{"formula": "Ag2LiScCl6", "sg": "Fm-3m", "case": "at 3 gigapascals", "xc": "r²SCAN", "hole effective mass m_h* harmonically averaged over directions [mₑ]": 1.241}
{"formula": "Li4Fe4PAs3", "sg": "Amm2", "xc": "MS2", "remark": "doubtful: the result may owe much to the strain of another method's geometry", "total magnetic moment per atom [μ_B/atom]": 0.2}
{"formula": "CdGeSb2Te5", "sg": "P3m1", "xc": "PBE0@PBE", "remark": "doubtful: the step to a band edge, which was taken from another method's bands, may not hold here", "calculated energy band gap [eV]": 0.8}
{"formula": "ordered Ba0.5Sr0.5HfO3", "sg": "I-42m", "case": "ε_biax = -1% in the (110) plane", "xc": "PBE", "ΔE vs. the undeformed cell [meV per atom]": 3.415, "mean in-plane normal stress in the tension-positive convention [GPa]": -3.684}
{"formula": "ordered Zr0.25Ti0.75Si", "sg": "Pm", "case": "under biaxial strain of -3% in the (001) plane, other dimensions fixed", "xc": "PBE", "calculated energy band gap [eV]": 0.0}
{"formula": "Cd3SeTe2", "sg": "P3m1", "case": "on the lattice of Hg3SeTe2", "xc": "HSEsol", "calculated smallest direct gap [eV]": 0.980}
{"formula": "ordered Mg0.5Cd0.25Zn0.25O", "sg": "P3m1", "case": "ordering with P3m1 symmetry, 30% of pairs unlike", "xc": "PBE", "E_f [eV per atom]": -1.9}
{"formula": "VSiC2", "sg": "P3m1", "xc": "PET-MAD-S 1.6 (machine-learned potential)", "bulk modulus B_0 [GPa]": 211}
{"formula": "SrSc2TiO6", "sg": "P4/mmm", "xc": "PBEsol", "remark": "doubtful: the gap is so narrow that the bands may be inverted", "electron band mass [mₑ]": 1.05}
{"formula": "ScBN2", "sg": "P3m1", "xc": "SevenNet-l3i5 (machine-learned potential)", "E_f [eV per atom]": -0.8}
{"formula": "SiIn", "sg": "I-4m2", "xc": "LDA", "near-Fermi-level density of states (DOS, window half-width ≈ 0.2 eV) [states/eV per atom]": 0.471, "⟨v_F⟩ [10⁵ m/s]": 10.47}
{"formula": "SnHfO4", "sg": "I41md", "xc": "PBE", "ε(0)": 19}
{"formula": "CsCl-type PtAl", "xc": "WC", "mean atomic volume [A^3/atom]": 14}
{"formula": "InGaTe2", "case": "sheet", "xc": "PBE", "E_f [eV per atom]": -0.3}
{"formula": "ordered W0.25Mo0.75S2", "sg": "Pmm2", "case": "ε_biax = +1.2% in the (010) plane", "xc": "optB88-vdW", "hole effective mass m_h* harmonically averaged over directions [mₑ]": 0.640}
{"formula": "ThSbTe", "sg": "P4/nmm", "xc": "PBEsol", "mean atomic volume [A^3/atom]": 29}